Computed values

r2SCAN-D4//ωB97X-D3(BJ) gives the fragmentation of an isolated Ti(GeH₃)Cl₃ molecule into TiCl₃⁻ and GeH₃ upon electron attachment (remark: not checked against measurements) a thermodynamic threshold (T = 0 K) of -0.09 eV.
PBE0-D3(BJ)//ωB97X-D3(BJ) predicts that the gas-phase electron-impact dissociative ionization ScI₂(OH) + e⁻ → I⁺ + ScI(OH) + 2e⁻ (remark: not checked against measurements; includes a large, rough spin-orbit shift) has a thermodynamic threshold (T = 0 K) of 14.12 eV.